DFT results

Q: What does HSE give for S on O's site next to interstitial Na in alpha-quartz SiO2 [P3221] (charge 0, spin 1/2, about C1 symmetry, nucleus: S with 2 Si at 2.06 to 2.24 Å and 1 Na at 2.69 Å, part of the defect, 2.24 Å from the atom with the most spin) (remark: the isotropic part lacks core polarization)?
A: The principal ³³S hyperfine value (smallest in size) is 10.0 MHz, the principal ³³S hyperfine value (middle in size) is 10.1 MHz and the principal ³³S hyperfine value (largest in size) is 18.7 MHz.

Q: What does DD-PBE0 on HSE06 geometries give for the Zr(Hf)-Ta(Hf) associate in ferroelectric orthorhombic HfO2 (charge -1, spin 1, about C1 symmetry, nucleus: O with 2 Hf at 2.11 to 2.15 Å, 1 Ta at 2.18 Å and 1 Zr at 2.24 Å, 2.18 Å from the atom with the most spin) (remark: the electron may be partly the host's own)?
A: The isotropic ¹⁷O hyperfine coupling a is 0.31 MHz, the axial ¹⁷O hyperfine coupling b (A∥ = a + 2b) is 2.27 MHz, the quadrupole coupling eQVzz/h of ¹⁷O is -1.71 MHz and the net spin on the atom (in its Voronoi cell) is 0.080 electrons.

Task: estimate the ωB97X-D3(BJ) result for the reactant complex of the gas-phase abstraction Mo(PhMe)2 + OH → Mo(cyclo[C(CH2)CHCHCHCHCH])(PhMe) + H2O (doublet state).
Answer: entropy at 298 K and 1 bar relative to the separated reactants -140.4 J/(mol K), H-O distance (additional bond between the two reactants) 1.81 Å, H-O Mayer bond order (additional bond between the two reactants) 0.15, total Hirshfeld charge on the first reactant's atoms 0.49 e and net spin population on the first reactant's atoms 1.00

Q: What does r2SCAN+rVV10 give for the etch step (*Ge)GeF3 + Br(g) → *Ge• + GeBrF3(g) (Br• breaking the last Ge-Ge back bond; once the site has reacted with 2 F2) on (2×1) Ge(100) with F on every dimer atom, one each (1.28 nm² surface cell) (remark: this method missed its lab check on barriers; a barrierless path may exist; any barrier to the etchant's arrival is left out; other bonds change too; semilocal DFT tends to lower or remove radicals' barriers; the saddle covers only a later part of the step)?
A: The overall barrier (largest rise from any state to a later one, desorption included) is 0.75 eV.

Task: estimate the HISS result for an O vacancy near the interface of SiO2 on relaxed Si0.25Ge0.75(001) (4.0 Å into the amorphous SiO2 from interface 1, at a site bonded to 2 Si) (remark: one site in one model; shallow levels aren't counted).
Answer: stable charge across the gap of Si0.25Ge0.75 0.00 e

Q: What does DD-r2SCAN give for Pd on Ga's site in zinc-blende GaAs [F-43m] (net spin 3 μB at charge 0 and 2 μB at charge -1) (remark: the spin is unsure; from an extrapolated curve; such barriers missed their lab check, and real ones can be far lower)?
A: The classical capture barrier from the configuration-coordinate curves (electron capture at charge 0) is 0.67 eV and the classical capture barrier from the configuration-coordinate curves (hole capture at charge -1) is 0.47 eV.

Task: estimate the r2SCAN+rVV10 on r2SCAN geometries result for interstitial Sn in amorphous Si4O5N2 (q = +2 e, Fermi level in mid-gap, arithmetic mean over the global-minimum sites of the cells) (remark: not checked against measurements; a learned potential made the glass).
Answer: solution energy (against bulk Sn) 1.97 eV and solution energy (against a free Sn atom) -1.42 eV

Q: What does r2SCAN on HSE06 geometries give for a Cl(O) center in cubic Y2O3 (charge 0, spin 1/2, about C1 symmetry, nucleus: O with 4 Y at 2.22 to 2.30 Å, 4.24 Å from the atom with the most spin) (remark: in a test radical the isotropic part was over 25% off the all-electron value)?
A: The isotropic ¹⁷O hyperfine coupling a is -12.4 MHz and the axial ¹⁷O hyperfine coupling b (A∥ = a + 2b) is -2.51 MHz.

Task: estimate the RPBE on rescaled r2SCAN geometries result for cleavage through a sheet of interstitial O in the (100) plane of Cu [Fm-3m] (3.92 O per nm² or 1 per 4 primitive cells of the plane, neutral cell, cut between atomic planes 1.79 Å apart) (remark: not checked against measurements).
Answer: change in the rigid work of separation per O atom (from the pure crystal's) -1.48 eV, peak traction (in rigid separation, estimated at r2SCAN's peak opening) 13.0 GPa and relative change in the peak traction (from the pure crystal's, estimated at r2SCAN's peak opening) -28.7 %

Q: What does PBEsol ΔSCF on r2SCAN+rVV10 geometries give for an F atom (bonded to 3 Zn of the surface) of reacted F2 (split into 2 × F (on Zn)) on fluorinated w-ZnO(10-10), 11.9 F nm⁻² (adsorption density 0.75 nm⁻²) (remark: not checked against measurements; the surface is metastable, as it has a lower form; other products may be lower)?
A: The core-level F 1s binding-energy shift (relative to F bonded to F in gaseous F2) is -5.12 eV.

Q: What does rev-vdW-DF2//r2SCAN+rVV10 give for the reaction Si-H* + NiCp2 → Si-Ni(C5H5)* + CpH (ligand exchange on a hydrogen-ended surface) on dimerized Si(100)-(2×1), θ(H) = 1 ML, one H on every dimer atom (1.18 nm² surface cell) (remark: not checked against measurements)?
A: The adsorption energy before reaction (negative if bound) is -0.48 eV, the reaction energy (from the separated reactants to the separated products) is -0.45 eV and the reaction energy (from the separated reactants to the adsorbed products, before desorption) is -0.36 eV.

Task: estimate the r2SCAN-D4//ωB97X-D3(BJ) result for the gas-phase dissociative electron attachment e⁻ + InCl(NMe3) → In(NMe3)⁻ (as loosely held pieces) + Cl (remark: not checked against measurements; another form is lower in this method).
Answer: thermochemical threshold energy at 0 K 4.44 eV